Simulation summary

FeCrSiGe (P21), +1% biaxial strain in the (100) plane, other dimensions held / PBEsol (remark: doubtful) / strain energy 3.124 meV/atom
N8 Nb1 Ti7 (C2/m), under uniaxial strain of -2% in the [100] direction / PET-OMAD-S (machine-learned potential) / strain energy 3.688 meV/atom / σ_uniaxial (tensile > 0) -6.198 GPa
Ge2 Si2 Ti3 W1 (Pm), -1.2% (001) biaxial strain / PET-OMat-S (machine-learned potential) / strain energy 3.363 meV/atom / ⟨σ∥⟩ (tension positive) -2.996 GPa
Ag3 Ni3 Sn2 (Pm), +1.2% (001) biaxial strain / PET-OMat-S (machine-learned potential) / strain energy 2.031 meV/atom / ⟨σ∥⟩ (tension positive) 1.605 GPa
ordered Ba0.5Ca0.5Sb2O6 (P-31m), -1.6% (0001) biaxial strain / MACE-MPA-0+D3(BJ) (machine-learned potential) / strain energy 6.833 meV/atom / ⟨σ∥⟩ (tension positive) -4.678 GPa
ordered In0.75Ga0.25Te0.25Se0.75 (P3m1), +0.75% [11-20]/[1-100] shear strain / PBE+D3(BJ) / strain energy 0.114 meV/atom / σ_shear 0.162 GPa
ordered Ga0.5Al0.5P (R3m), +3.6% equibiaxial strain in (0001), other strain components zero / r2SCAN+D4 / strain energy 34.53 meV/atom / ⟨σ∥⟩ (tension positive) 7.026 GPa
Co2 Cu2 Ni1 (P3m1), under uniaxial strain of -1.5% in the [0001] direction / EAM (force field) / strain energy 1.968 meV/atom / σ_uniaxial (tensile > 0) -3.677 GPa
I1 In1, isolated sheet, +1% in-plane uniaxial strain perpendicular to the shortest lattice vector, other dimensions fixed / PET-OMAD-S (machine-learned potential) / strain energy 0.287 meV/atom / uniaxial stress as force per unit width (positive for tension) 0.159 N/m
Ge1 Hf1 N8 Si2 Sn2 (Cm), +1.6% uniaxial deformation along [001], cell otherwise fixed / PBEsol / strain energy 3.306 meV/atom / σ_uniaxial (tensile > 0) 5.977 GPa
Cr3 S1 Ti3 (Cm), +2.4% equibiaxial strain in (010), other strain components zero / PET-MAD-S 1.6 (machine-learned potential) / strain energy 15.90 meV/atom / ⟨σ∥⟩ (tension positive) 7.179 GPa
Cd1 Ga2 Ge1 O8 Zn2 (Cm), under uniaxial strain of -0.5% in the [010] direction / PBE / strain energy 0.151 meV/atom / σ_uniaxial (tensile > 0) -0.703 GPa
Ba2 O6 Sn1 Zr1 (P4/mmm), under uniaxial strain of +2% in the [110] direction / MACE-MPA-0 (machine-learned potential) / strain energy 3.868 meV/atom / σ_uniaxial (tensile > 0) 4.001 GPa
Mg1 Na1 O4 V1 (Cmcm), under uniaxial strain of +1% in the [001] direction / PET-OMAD-S (machine-learned potential) / strain energy 0.533 meV/atom / σ_uniaxial (tensile > 0) 1.389 GPa
ilmenite-type ZnSiO3, under uniaxial strain of -0.75% in the [1-100] direction / PBE / strain energy 0.493 meV/atom / σ_uniaxial (tensile > 0) -2.210 GPa
Ruddlesden-Popper Ba2SnO4, -1.2% (001) biaxial strain / rigid-ion Morse (force field) / strain energy 3.312 meV/atom / ⟨σ∥⟩ (tension positive) -2.783 GPa